Computed values

Task: estimate the HSEsol result for Mn1 Pt10 W1 [C2/m] (remark: not the ground state; doubtful).
Answer: DOS near E_F (about ±0.4 eV) 0.599 states/eV per atom and E_mix (ref. WPt5 and MnPt5, both Cmmm) -14.12 meV per atom

Q: What does optB88-vdW give for Ga2 Ge2 Y1 [I4/mmm]?
A: The DOS near E_F (about ±0.2 eV) is 0.356 states/eV per atom.